non-crystalline Ge–As–Te (11.5 at.% Ge, 24 at.% As and 64.5 at.% Te); hybrid DFT (HSE06) (remark: a learned potential made the glass); computed electronic band gap ignoring tail states: 1.30 eV
amorphous Sb15Te85; r2SCAN+D3 (remark: a learned potential made the glass); computed electronic band gap ignoring tail states: 0.76 eV
non-crystalline silicon-carbon-nitrogen (17 at.% Si, 72 at.% C and 11 at.% N, density 2.659 g/cm³); r2SCAN+rVV10 (remark: a learned potential made the glass); elastic modulus (E): 286 GPa; ⟨CN⟩: 3.34; average bond distance: 1.609 Å; formation energy: 0.300 eV/atom; hydrostatic pressure: 0.78 GPa
amorphous Hf68Al26Zr6 oxynitride with 29% N; r2SCAN+rVV10 (remark: a learned potential made the glass); density: 8.275 g/cm³; elastic modulus (E): 170 GPa; average cation CN: 5.70; average bond distance: 2.073 Å; formation energy: -2.98 eV/atom
non-crystalline Si0.51Al0.43B0.06Ox; r2SCAN+rVV10 (remark: a learned potential made the glass); density: 2.448 g/cm³; elastic modulus (E): 80.4 GPa; average cation CN: 4.01; average bond distance: 1.677 Å; formation energy: -3.00 eV/atom
non-crystalline Si0.39Al0.32B0.29Ox; r2SCAN with HSE06's shift (remark: a learned potential made the glass); computed Tauc bandgap Eg: 6.86 eV; refractive index (633 nm): 1.526
amorphous Ga27As7Se66; DFT (r2SCAN) (remark: a learned potential made the glass); static relative permittivity εr: 10.1
non-crystalline silicon-carbon (42 at.% Si and 58 at.% C, density 2.342 g/cm³); r2SCAN+rVV10 (remark: a learned potential made the glass); average bond distance: 1.869 Å; formation energy: 0.426 eV/atom; hydrostatic pressure: -7.9 GPa